First-principles data

the gas-phase dissociation GaMe2(CH2tBu)⁻ → GaMe2⁻ + CH2tBu was studied in ωB97M-V//ωB97X-D3(BJ) (remark: not checked against measurements; the ion is at best metastable), where its dissociation energy at 0 K equals 2.04 eV.

the reaction Si2* → 2 Si* on Mo(110) was studied in rev-vdW-DF2 (remark: this method missed its lab check; the saddle is mainly another motion than the bond's breaking), where its activation barrier from the adsorbed reactant equals 0.70 eV.

Within ωB97M-V//r2SCAN+rVV10, the reaction [C4H11O3Si]* + Mo(CO)6 → [C4H11O3Si]Mo(CO)5* + CO at a full inhibitor layer of butyltrihydroxysilane (bound by Si(nBu)(OH)3 + NH2* → SiC4H11O3* + NH3; 3.4 per nm²), less one molecule per cell, on amorphous Si$_{3}$N$_{4}$, surface groups: 4.3 NH$_{2}$/nm² + 4.3 NH/nm² (1.16 nm² cell) (remark: not checked against measurements; an unconfirmed saddle; its edge-sharing tetrahedra may be unusually reactive; one patch of a glass that a learned potential made; the reference layer relaxed to a lower form; the slab has a lower form) is found to have a transition-state energy (relative to the separated reactants) of 0.52 eV and an activation barrier (from the adsorbed state) of 1.41 eV.

electron-impact ion-pair formation from gas-phase ZnFCl giving ZnF⁺ and Cl⁻ was studied in PBE0-D3(BJ)//ωB97X-D3(BJ) (remark: not checked against measurements), where its thermochemical threshold energy at 0 K equals 10.29 eV.

the GeCl$_{4}$ adsorption complex on clean W(110) (coverage 0.88 per nm², reacted: split into GeCl (on W) and 3 × Cl (on W), 3 Ge-Cl bonds opened) was studied in r2SCAN+rVV10 (remark: this method missed its lab check), where its reactive adsorption energy from the gas (negative if exothermic) equals -7.05 eV.

The reaction Ru(dmbd)(CO)3 → C9H9O3Ru* + H* (by C-H scission; Ru(dmbd)(CO)3 = tricarbonyl(2,3-dimethylbutadiene)ruthenium) at a full inhibitor layer of pyridine (bound by pyridine → pyridine*; 2.5 per nm²) on pristine Ru(0001) (1.57 nm² cell) was studied in r2SCAN+rVV10 (remark: not checked against measurements), where its transition-state energy (relative to the separated reactants) equals 1.13 eV, its activation barrier (from the adsorbed state) equals 1.90 eV, its shift of the transition-state energy by the inhibitor (inhibited less uninhibited surface, each at its best site) equals 4.99 eV and its reaction energy (from the separated reactants to the adsorbed products) equals 0.53 eV.

Within r2SCAN+rVV10, the reaction [C4H10O3Si]H* + MoO2Cl2 → [C4H10O3Si]MoO2Cl* + HCl at a full inhibitor layer of butyltrihydroxysilane (bound by Si(nBu)(OH)3 + OH* → SiC4H11O3* + H2O; 3.6 per nm²) on amorphous Al$_{2}$O$_{3}$ with 7.2 OH/nm² (1.11 nm² cell) (remark: not checked against measurements; one patch of a glass that a learned potential made; the slab has a lower form) is found to have a reaction energy (from the separated reactants to the separated products) of -0.24 eV.

An O atom (neighbours Ga at 1.83 Å (which has 4 O), Ga at 1.86 Å (3 O), Zn at 1.97 Å (4 O); 3.02 Å from the defect) at an O vacancy (charge 0; the missing O was bonded to 1 In, 1 Ga and 1 Zn; nearest metals Zn at 1.3 Å, Ga at 2.0 Å, In at 2.4 Å, Ga at 3.2 Å and Ga at 3.5 Å) in a-InGaZnO$_{4}$ model prepared by cooling at 270 K/ps (1 eV broadening, energy scale calibrated to ZnO's measured peak) was studied in r2SCAN with half a core hole (remark: not checked against measurements; a learned potential made the glass), where its peak cross-section of the O K-edge absorption (1st of 3 peaks) equals 0.46 Mb, its peak cross-section of the O K-edge absorption (2nd of 3 peaks) equals 1.19 Mb and its peak cross-section of the O K-edge absorption (3rd of 3 peaks) equals 1.25 Mb.

the reaction Co(CO)3* → Co(CO)2* + CO* on Co/Si-terminated CoSi2(110) was studied in r2SCAN+rVV10//rev-vdW-DF2 (remark: this method puts whole depositions too far uphill), where its reaction energy (each species adsorbed separately) equals -0.30 eV.

Within transition-state theory on rev-vdW-DF2 on r2SCAN+rVV10 geometries, one Se atom on a free-standing trigonal prismatic (1H) WS$_{2}$ monolayer with one top-plane S atom removed (remark: not checked against measurements; bonds of the sheet break open; the guest pulls one of the sheet's atoms from its place; the atom probably desorbs more easily than it passes; rough, by a factor of ten or more; no tunnelling) is found to have a log10 of the rate of crossing the barrier through the sheet in s⁻¹ (from where it lands from above, 25 °C) of -125.0 and a log10 of the rate of crossing the barrier through the sheet in s⁻¹ (from where it lands from above, 400 °C) of -48.4.

Within r2SCAN+rVV10 on r2SCAN geometries, an interstitial Co atom in OSG (SiCOH) with two methyl groups per three Si atoms (charge -1, Fermi level at mid-gap, mean over cells' lowest sites) (remark: not checked against measurements; the glass is a bond-switching model) is found to have a solution energy (against bulk Co) of 5.16 eV and a solution energy (against a free Co atom) of 0.27 eV.

The reaction SiF4(g) → SiF3* + F* (dissociative adsorption) at two neighbouring atoms of a step's edge (bare C and bare C) on otherwise hydrogen-terminated 4H-SiC(0001) surface with steps one bilayer high (2.62 nm² cell) was studied in RPBE//r2SCAN+rVV10 (remark: not checked against measurements), where its adsorption energy before reaction (negative if bound) equals 0.14 eV and its reaction energy (from the separated reactants to the product) equals -0.03 eV.